[r2SCAN+rVV10 on rev-vdW-DF2 geometries] clean copper (100) surface, ordered monolayer of the thiol C11H24OS (R-SH → RS* + ½ H2, R = 11-hydroxyundecyl), 4.51 molecules per nm², 2 per cell (remark: this kind of calculation missed its lab check; without the metal adatoms that real thiolates bind; such changes were mostly too negative): work function shift relative to the uncoated surface = -1.94 eV
[rev-vdW-DF2] clean tungsten (110) surface, ordered monolayer of the phosphonic acid C11H25O3P (R-PO(OH)2 → RPO3H* + ½ H2, R = undecyl), 4.72 molecules per nm², 1 per cell (remark: this kind of calculation missed its lab check; such changes were mostly too negative): work function shift relative to the uncoated surface = -3.08 eV
[rev-vdW-DF2] bare (0001) surface of α-Al₂O₃, ordered monolayer of the thiol C11H24S (R-SH → RS* + H*, R = undecyl, H* on a surface anion), 5.11 molecules per nm², 1 per cell (remark: this kind of calculation missed its lab check; such changes were mostly too negative): Φ_coated − Φ_uncoated (step in E_vac at zero band bending) = 0.50 eV
[BEEF-vdW on rev-vdW-DF2 geometries] pristine m-WO₃(001), ordered monolayer of the thiol C10H5F17S (R-SH → RS* + H*, R = 1H,1H,2H,2H-perfluorodecyl, H* on a surface anion), 3.69 molecules per nm², 2 per cell (remark: this kind of calculation missed its lab check; such changes were mostly too negative; protons moved, so the layer isn't quite the equation's product): Φ_coated − Φ_uncoated (step in E_vac at zero band bending) = -0.42 eV
[optB88-vdW on rev-vdW-DF2 geometries] clean molybdenum (110) surface, ordered monolayer of the thiol C8H18S (R-SH → RS* + ½ H2, R = octyl), 4.77 molecules per nm², 1 per cell (remark: this kind of calculation missed its lab check; such changes were mostly too negative; noisy by about 0.05 eV): work function shift relative to the uncoated surface = -2.02 eV
[BEEF-vdW on rev-vdW-DF2 geometries] adsorbate-free Cu₂O(111), ordered monolayer of the thiol C11H24OS (R-SH → RS* + H*, R = 11-hydroxyundecyl, H* on a surface anion), 4.84 molecules per nm², 3 per cell (remark: this kind of calculation missed its lab check; such changes were mostly too negative; a non-stoichiometric surface may be more stable; the molecules pull a cation off the surface, and may etch it): Φ_coated − Φ_uncoated (step in E_vac at zero band bending) = -0.47 eV
[optB88-vdW on rev-vdW-DF2 geometries] bare (101)-oriented anatase TiO₂ substrate, ordered monolayer of the sulfonic acid C18H38O3S (R-SO3H → RSO3* + H*, R = octadecyl, H* on a surface anion), 5.17 molecules per nm², 2 per cell (remark: this kind of calculation missed its lab check; such changes were mostly too negative): Φ_coated − Φ_uncoated (step in E_vac at zero band bending) = -0.88 eV
[optB88-vdW on rev-vdW-DF2 geometries] clean cobalt (0001) surface, ordered monolayer of the phosphonic acid C8H19O3P (R-PO(OH)2 → RPO3* + H2, R = octyl), 3.17 molecules per nm², 1 per cell (remark: this kind of calculation missed its lab check; such changes were mostly too negative; noisy by about 0.05 eV): work function shift relative to the uncoated surface = -1.08 eV
[rev-vdW-DF2] adsorbate-free TiN(100), ordered monolayer of the thiol C4H10S (R-SH → RS* + ½ H2, R = butyl), 3.2 molecules per nm², 2 per cell (remark: this kind of calculation missed its lab check; such changes were mostly too negative): work function shift relative to the uncoated surface = 0.77 eV
[rev-vdW-DF2] pristine m-HfO₂(1̄11), ordered monolayer of the alcohol C4H10O (R-OH → RO* + H*, R = butyl, H* on a surface anion), 2.29 molecules per nm², 1 per cell (remark: this kind of calculation missed its lab check; such changes were mostly too negative): Φ_coated − Φ_uncoated (step in E_vac at zero band bending) = -0.71 eV
[BEEF-vdW on rev-vdW-DF2 geometries] clean ruthenium (0001) surface, ordered monolayer of the alcohol C12H26O (R-OH → RO* + ½ H2, R = dodecyl), 3.97 molecules per nm², 1 per cell (remark: this kind of calculation missed its lab check; such changes were mostly too negative): work function shift relative to the uncoated surface = -1.88 eV